With GGA-PBEsol, we obtain for Cu substituting for B in AgBC4N4 [P-43m] (1 in 4) a calculated gap between filled and empty levels of 1.374 eV.

Calculations on a Ni_{In} center (site 2 of 2) in ε-InSe (1/16 substitution) with rVV10 yield a calculated gap between filled and empty levels of 0.000 eV.

With SCAN+rVV10, we obtain for a neutral S_{i} center in Sb6S2Te7 [P-1, No. 2] (simulation box of 30 atoms) a calculated gap between filled and empty levels of 0.091 eV.

Calculations on TiGaF5 [C2/c, No. 15] with HLE17 yield a calculated gap between filled and empty levels of 1.043 eV.

With BLYP, we obtain for a Re_{Zn} center (site 1 of 2) in monoclinic ZnP2 (1/8 substitution) a calculated gap between filled and empty levels of 0.000 eV.

Calculations on a Sb_{S} center (next to 3 In and 1 Mg) in MgMnIn4S8 [R3m, No. 160] (1/16 substitution) with HSE (remark: not the ground state; doubtful: the moment doesn't fit the electron count, so bands are partly filled on this k-mesh) yield a calculated gap between filled and empty levels of 0.000 eV, a net spin moment of the cell of 10 μB and a largest spin moment on one atom of 4.512 μB.

With GGA-PBEsol, we obtain for a Ga_{C} center in NaHCN2 [Pbcm, No. 57] (1/8 substitution) a calculated gap between filled and empty levels of 0.439 eV.

Calculations on a neutral V_{Ge} center in CdIn2GeN4 [I-42m, No. 121] (simulation box of 32 atoms) with LDA yield a calculated gap between filled and empty levels of 0.000 eV.

With rVV10, we obtain for a Sb_{S} center (site 2 of 3) in Hf3Sn2S3Se7 [P3m1, No. 156] (1/9 substitution) a calculated gap between filled and empty levels of 0.000 eV.

With r²SCAN, we obtain for a neutral As vacancy (next to 3 Ga and 1 In) in In2Ga3As3Sb2 [Cm] (30-atom cell) a calculated gap between filled and empty levels of 0.000 eV.

Calculations on chalcopyrite CuInSe2 [I-42d, No. 122] with AM05 yield a calculated gap between filled and empty levels of 0.000 eV.

Calculations on a neutral V_{B} center in Ga4BP5 [R3m, No. 160] (simulation box of 40 atoms) with HSE yield a calculated gap between filled and empty levels of 0.000 eV and a largest spin moment on one atom of 0.145 μB.